DFT results

* InAl₃P₃Sb (space group R3m): GGA-PBEsol elastic constant C13 38.73 GPa, elastic constant C33 138.0 GPa, elastic constant C44 31.75 GPa, Poisson's ratio (Hill average) 0.279, Vickers hardness (empirical estimate) 5.530 GPa, longitudinal speed of sound in a polycrystal 5.757 km/s
* Ca2AuPd (space group P4/mmm): BLYP elastic constant C13 35.10 GPa, elastic constant C33 88.90 GPa, elastic constant C44 26.50 GPa, Poisson's ratio (Hill average) 0.285, longitudinal speed of sound in a polycrystal 3.664 km/s, transverse speed of sound in a polycrystal 2.008 km/s
* ordered Sn₀.₂₅Ge₀.₇₅S₂ (space group P4̄): GGA-PBEsol elastic constant C13 20.73 GPa, elastic constant C33 37.11 GPa, elastic constant C44 21.06 GPa, Poisson's ratio (Hill average) 0.238, longitudinal speed of sound in a polycrystal 3.225 km/s, transverse speed of sound in a polycrystal 1.891 km/s
* AcSBr (space group P4/nmm): HSE elastic constant C13 25.35 GPa, elastic constant C33 86.06 GPa, elastic constant C44 10.03 GPa, Poisson's ratio (Hill average) 0.343, longitudinal speed of sound in a polycrystal 3.473 km/s, transverse speed of sound in a polycrystal 1.697 km/s
* LiSrTlCl₆ (space group P312): GGA-PBEsol elastic constant C13 13.02 GPa, elastic constant C33 28.35 GPa, elastic constant C44 4.08 GPa, Poisson's ratio (Hill average) 0.403, longitudinal speed of sound in a polycrystal 2.691 km/s, transverse speed of sound in a polycrystal 1.086 km/s
* Y₃In (space group P4/mmm): GGA-PBEsol elastic constant C13 42.75 GPa, elastic constant C33 62.40 GPa, elastic constant C44 46.00 GPa, Drude plasma energy (mean over directions) 2.978 eV, Drude plasma energy (in the basal plane) 3.050 eV, Drude plasma energy (along c) 2.828 eV
* Ba₅Bi₂OS (space group P4/mmm): GGA-PBEsol elastic constant C13 20.37 GPa, elastic constant C33 70.31 GPa, elastic constant C44 17.59 GPa, Poisson's ratio (Hill average) 0.258, longitudinal speed of sound in a polycrystal 3.314 km/s, transverse speed of sound in a polycrystal 1.894 km/s
* Sr₂ZnO₂ClBr (space group I4mm): GGA-PBEsol elastic constant C13 25.39 GPa, elastic constant C33 43.90 GPa, elastic constant C44 25.52 GPa, Poisson's ratio (Hill average) 0.248, longitudinal speed of sound in a polycrystal 4.306 km/s, transverse speed of sound in a polycrystal 2.493 km/s
* HfOHI (space group R3̄m): rVV10 elastic constant C13 15.48 GPa, elastic constant C33 64.79 GPa, elastic constant C44 9.70 GPa, Poisson's ratio (Hill average) 0.302
* PtCu₂Al (space group P4/mmm): DFT-LDA elastic constant C13 165.7 GPa, elastic constant C33 262.9 GPa, elastic constant C44 93.73 GPa, Poisson's ratio (Hill average) 0.345, longitudinal speed of sound in a polycrystal 5.063 km/s, transverse speed of sound in a polycrystal 2.462 km/s
* V2In (space group I4/mmm): GGA-PBEsol elastic constant C13 94.99 GPa, elastic constant C33 218.4 GPa, elastic constant C44 111.3 GPa, Poisson's ratio (Hill average) 0.244, longitudinal speed of sound in a polycrystal 5.899 km/s, transverse speed of sound in a polycrystal 3.431 km/s
* La₂PtSe (space group R3̄m): rev-vdW-DF2 elastic constant C13 52.70 GPa, elastic constant C33 115.0 GPa, elastic constant C44 27.89 GPa, Poisson's ratio (Hill average) 0.320, longitudinal speed of sound in a polycrystal 3.643 km/s, transverse speed of sound in a polycrystal 1.874 km/s
* Lu₅YO₉ (space group P3m1): GGA-PBEsol elastic constant C13 109.1 GPa, elastic constant C33 196.1 GPa, elastic constant C44 88.17 GPa, Poisson's ratio (Hill average) 0.364, longitudinal speed of sound in a polycrystal 4.814 km/s, transverse speed of sound in a polycrystal 2.227 km/s
* TaZnAl2 (space group I-4m2): HISS elastic constant C13 63.94 GPa, elastic constant C33 267.4 GPa, elastic constant C44 112.2 GPa, Poisson's ratio (Hill average) 0.217, longitudinal speed of sound in a polycrystal 5.791 km/s, transverse speed of sound in a polycrystal 3.480 km/s
* MoNi (space group P4/mmm): DFT-LDA elastic constant C13 233.8 GPa, elastic constant C33 344.6 GPa, elastic constant C44 160.5 GPa, Drude plasma energy (mean over directions) 7.136 eV, Drude plasma energy (in the basal plane) 7.658 eV, Drude plasma energy (along c) 5.955 eV
* zinc silicon nitride (space group R3̄m): GGA-PBEsol elastic constant C13 102.7 GPa, elastic constant C33 500.0 GPa, elastic constant C44 65.83 GPa, Poisson's ratio (Hill average) 0.284, longitudinal speed of sound in a polycrystal 8.442 km/s, transverse speed of sound in a polycrystal 4.639 km/s
* MgSnCl₆ (space group R3̄): HSE elastic constant C13 18.45 GPa, elastic constant C33 62.02 GPa, elastic constant C44 22.97 GPa, Poisson's ratio (Hill average) 0.200, longitudinal speed of sound in a polycrystal 4.024 km/s, transverse speed of sound in a polycrystal 2.464 km/s
* BaSn₂I₆ (space group R3̄m): rVV10 elastic constant C13 12.07 GPa, elastic constant C33 21.14 GPa, elastic constant C44 8.03 GPa, Poisson's ratio (Hill average) 0.314
* BeZn₃SeTe₃ (space group R3m): GGA-PBEsol elastic constant C13 32.15 GPa, elastic constant C33 108.5 GPa, elastic constant C44 23.58 GPa, Poisson's ratio (Hill average) 0.297, longitudinal speed of sound in a polycrystal 4.018 km/s, transverse speed of sound in a polycrystal 2.157 km/s
* Ag₃AuS₂ (space group R32): GGA-PBEsol elastic constant C13 39.28 GPa, elastic constant C33 69.48 GPa, elastic constant C44 1.99 GPa, Poisson's ratio (Hill average) 0.449
* RbYSeTe (space group R3m): GGA-PBEsol elastic constant C13 21.01 GPa, elastic constant C33 59.75 GPa, elastic constant C44 22.51 GPa, Poisson's ratio (Hill average) 0.247, longitudinal speed of sound in a polycrystal 3.580 km/s, transverse speed of sound in a polycrystal 2.075 km/s
* MoSi2-type Zr₂Pd: r²SCAN elastic constant C13 106.8 GPa, elastic constant C33 156.1 GPa, elastic constant C44 63.89 GPa, Poisson's ratio (Hill average) 0.327, longitudinal speed of sound in a polycrystal 4.983 km/s, transverse speed of sound in a polycrystal 2.527 km/s
* BiGaO₃ (space group R3̄): rVV10 (remark: doubtful: it relaxed to a cell whose proportions differ from the given one's by over 8%) elastic constant C13 43.65 GPa, elastic constant C33 35.18 GPa, elastic constant C44 37.74 GPa, Poisson's ratio (Hill average) 0.258, longitudinal speed of sound in a polycrystal 3.717 km/s, transverse speed of sound in a polycrystal 2.122 km/s
* TiAuIn₂ (space group P4/mmm): HSE elastic constant C13 83.09 GPa, elastic constant C33 163.2 GPa, elastic constant C44 47.66 GPa, Poisson's ratio (Hill average) 0.323, longitudinal speed of sound in a polycrystal 4.018 km/s, transverse speed of sound in a polycrystal 2.053 km/s